thallium bismuth telluride [No. 166] | r²SCAN+rVV10 | gap slope with pressure: -86.3 meV/GPa | calculated gap slope with log volume: 2.96 eV | calculated least direct gap slope with log volume: 2.96 eV | hydrostatic bulk modulus: 34.3 GPa
Cu1 Nd1 O1 Se1 [No. 129] | r2SCAN | field gradient Vzz (Cu): -0.176 ×10²¹ V/m² | field gradient's asymmetry (Cu): 0.00 | quadrupole coupling size (Cu): 0.934 MHz | highest NQR line (Cu): 0.467 MHz | field gradient Vzz (O): 0.88 ×10²¹ V/m² | field gradient's asymmetry (O): 0.00
B1 Ir2 Zn2 [No. 127] | r2SCAN | bulk modulus: 217 GPa
C5 Ti4 W1 [No. 166] | r2SCAN | interband ε2 (0.5 eV): 42 | interband ε2 (0.75 eV): 74 | interband ε2 (1 eV): 32 | interband ε2 (1.25 eV): 21 | interband ε2 (1.5 eV): 15 | interband ε2 (2 eV): 12
Ag2 Au6 Ge1 [No. 65] | r2SCAN | electrons per atom (filled shells, Ge 4p): 2.8 | band centre from the Fermi level (filled shells, Ge 4p): -4.16 eV
As1 Cu2 Ga1 Se4 [No. 121] | r2SCAN | distance to the next valence band: 0.70 eV
Ca3 In3 Ru1 Sn2 [No. 189] | r2SCAN | electrons per atom (filled shells, Ru 4d): 7.7 | band centre from the Fermi level (filled shells, Ru 4d): -1.35 eV | electrons per atom (filled shells, In 5s): 1.2 | band centre from the Fermi level (filled shells, In 5s): -5.56 eV | electrons per atom (filled shells, In 5p): 2.2 | band centre from the Fermi level (filled shells, In 5p): -2.72 eV
Nb1 Ru5 Ta4 [No. 123] | r2SCAN | wavelength (dip in reflectance): 660 nm | reflectance (dip in reflectance): 51 %
Sb2 Ti3 V3 [No. 25] | r2SCAN | volume: 16.5 Å³ per atom
In2 La1 S4 [No. 63] | r2SCAN | wavelength (dip in reflectance): 610 nm | reflectance (dip in reflectance): 16 %
CsI2 [C2/m] | r²SCAN+rVV10 shifted to the HSE06 gap | refractive index at 589 nm (at 43° from a): 5.50 | refractive index at 589 nm (at 44° from c): 1.74 | refractive index at 589 nm (along b): 1.74
Co1 Ru4 Sc5 [No. 123] | r2SCAN | formation energy: -0.51 eV per atom